GLLB-SC run on InAl3As4 (P-43m), +2.25% axial strain along [001] at fixed cross-section finished: electron effective mass m* = 0.11 m_e